First-principles data

When CdCuGe₂O₆ (R3) is calculated with PBE, the DOS within ~0.2 eV of EF is 0.355 states/eV per atom, the spin polarization ratio near the Fermi energy is -99.86 % and the highest spin moment of any atom is 0.601 Bohr magnetons.
We ran PBEsol on tetragonal CsO₂ (I4/mmm) and found that its DOS within ~0.2 eV of EF is 2.189 states/eV per atom and its Fermi velocity averaged over the Fermi surface is 1.015 10⁵ m/s.
We ran PBE+D3 on BiSb7Te12 (R3m) (+2% biaxial strain in the (0001) plane) and found that its V/N is 33.6 Å3/atom.
We ran HSE06 on an atomically thin sheet of Ge₂Bi₂S₅ and found that its ionization energy is 6.14 eV.
When HfZr₂S₆ (P3̄m1) ([11̄00], [112̄0] shear strain component = +0.75%) is calculated with HSE06@PBE, the calculated min. direct gap is 2.648 eV.
When Be₄SeTe₃ (P4̄m2) is calculated with rVV10, the average electron effective mass is 0.35 m0.
We ran PBE on κ-Fe3AlC (Pm-3m) (-0.75% biaxial strain in the (110) plane) and found that its net magnetization is 0.53 μ_B/atom.
When Zr₂V₃W₄Mo (Cmm2) ([010] axis strained uniaxially by +1%) is calculated with LAK, the DOS within ~0.2 eV of EF is 0.905 states/eV per atom.
When an atomically thin sheet of BN (uniaxial strain of +2.4% parallel to the shortest primitive vector) is calculated with r2SCAN, the ionization energy is 6.07 eV.
When Hg₃SSe₂ (P3̄m1) is calculated with LDA (remark: doubtful), the DOS within ~0.2 eV of EF is 0.448 states/eV per atom.
We ran PBEsol on WFeB (Fmmm) and found that its net magnetization is 0.00 μ_B/atom.
When YAlGa₂N₄ (I4̄) is calculated with HSE06@PBE, the calculated min. direct gap is 3.707 eV.
We ran r2SCAN on AgCu3Ni2Sn2 (Pmm2) and found that its V/N is 14.3 Å3/atom.
We ran PW91 on Zr₃TiO₈ (C222) and found that its average electron effective mass is 0.83 m0.
When BaAg₂ZrTe₄ (Cmm2) ([100] axis strained uniaxially by +1%) is calculated with PBE (remark: without LO-TO splitting), the highest Γ-point phonon frequency is 230 cm-1.
When Ga₃As₂Sb (P3m1) (same cell size and shape as In₃As₂Sb) is calculated with PET-OMat-S (machine-learned potential), the C44 is 22.53 GPa.